Calculated properties

With GGA-PBEsol, we obtain for MnUBa₂O₆ [Fm3̄m] a ΔEf of -2.8 eV atom⁻¹. Calculations on W₂V₂BC₃ [Cm] with rMS-RPBEl (remark: doubtful: it includes the strain energy of another functional's geometry) yield a ΔEf of 0.1 eV atom⁻¹. Calculations on Fe2PtNi5 [R3m] with SevenNet-0 (machine-learned potential) yield a ΔEf of 0.1 eV atom⁻¹. With GGA-PBEsol, we obtain for MoKCs₂Cl₆ [Fm3̄m] a ΔEf of -1.6 eV atom⁻¹. With HSE, we obtain for WUB₄ [Cmmm] (remark: doubtful: it includes the strain energy of another functional's geometry) a ΔEf of -0.6 eV atom⁻¹. Calculations on AlAu₃Mn₂ [P4mm] with MACE-MPA-0 (machine-learned potential) yield a ΔEf of -0.2 eV atom⁻¹. With BEEF-vdW, we obtain for ordered InP₀.₇₅As₀.₂₅ [R3m] (remark: doubtful: it includes the strain energy of another functional's geometry) a ΔEf of -0.2 eV atom⁻¹. Calculations on GaCuPdHf [F4̄3m] with HSE (remark: doubtful: it includes the strain energy of another functional's geometry) yield a ΔEf of -0.6 eV atom⁻¹. With r²SCAN, we obtain for Mg4CdBeS3Te3 [Cm] a ΔEf of -1.1 eV atom⁻¹. With rVV10, we obtain for BiSc₂SbTe₆ [Pm] a ΔEf of -0.7 eV atom⁻¹. With PET-MAD-S 1.6 (machine-learned potential), we obtain for Cu₄Ag₃ [I4mm] a ΔEf of 0.1 eV atom⁻¹. With r²SCAN, we obtain for Bi₂Ca₃Sb [P6₃/mcm] a ΔEf of -1.0 eV atom⁻¹. With HSE, we obtain for K₂TlCsS₂ [Pmn2₁] (remark: doubtful: it includes the strain energy of another functional's geometry) a ΔEf of -0.9 eV atom⁻¹. With r²SCAN, we obtain for V₄NiCu₃O₁₄ [P1] a ΔEf of -1.9 eV atom⁻¹. Calculations on CaS2O6 [R3] with rVV10 yield a ΔEf of -1.8 eV atom⁻¹. With optB86b-vdW, we obtain for Ag3Cu [P4/mmm] (remark: doubtful: it includes the strain energy of another functional's geometry) a ΔEf of 0.1 eV atom⁻¹.